DFT results

We ran LAK ΔSCF on r²SCAN geometries on a Zn atom (neighbours O at 1.87, 1.95 and 2.19 Å; H at 1.69 Å; nearest metal Ga at 2.91 Å; 1.69 Å from the defect) at an O vacancy holding one H (charge -1; as H on metal; the missing O was bonded to 1 Ga and 3 Zn; nearest metals Zn at 2.0 Å, Ga at 2.2 Å, Zn at 2.5 Å, Zn at 2.5 Å and Zn at 2.7 Å) in low-density non-crystalline InGaZnO4 (mass density 5.53 g/cm³) (remark: not checked against measurements; a learned potential made the glass; it may ionize in a larger cell; metals trap two of the electrons, and in HSE06 such forms are almost never as stable as charge +1; without the cell's charged background, about 0.2 eV higher per unit of positive charge) and found that its EB(Zn 2p) − ⟨EB(Zn 2p, defect-free film)⟩ is 0.44 eV.